First-principles data

## LiCa2IO6 (space group R-3)
a learned potential, harmonic, on a structure that the potential relaxed and DFT didn't results
lowest zone-center optical phonon frequency (MLIP, imaginary shown as negative): 27 cm-1
highest zone-centre mode wavenumber from an ML force field neglecting LO/TO splitting: 762 cm-1
lowest phonon frequency at cell-doubling wavevectors from a machine-learning potential (negative if imaginary): 40 cm-1
frequency of the most unstable phonon mode with a machine-learned interatomic potential (negative, or 0 if all modes are stable): 0 cm-1
phonon ω_max (MLIP): 814 cm-1
MLIP-predicted mean phonon wavenumber: 371 cm-1

## SrCaPb (space group Pnma), element: Sr
a learned potential, harmonic, on a structure that the potential relaxed and DFT didn't results
lowest zone-center optical phonon frequency (MLIP, imaginary shown as negative): 40 cm-1
highest zone-centre mode wavenumber from an ML force field neglecting LO/TO splitting: 190 cm-1
lowest phonon frequency at cell-doubling wavevectors from a machine-learning potential (negative if imaginary): 18 cm-1
phonon ω_max (MLIP): 190 cm-1